Calculated properties

compound & system & functional & remark & ordinary weak-field Hall coefficient at 295 K (negative if electron-like) (field along a) [×10⁻¹⁰ m³/C] & ordinary weak-field Hall coefficient at 295 K (negative if electron-like) (field along c) [×10⁻¹⁰ m³/C] & ordinary weak-field Hall coefficient at 295 K (negative if electron-like) (averaged over directions) [×10⁻¹⁰ m³/C] \\
\hline
D88 Zr$_5$Si$_3$ & r2SCAN structure & PBEsol + Boltzmann transport with a constant mean free path & the same calculation in r2SCAN missed its lab check; a component's sign depends on the scattering that is assumed & -1.26 & 2.20 & -0.104 \\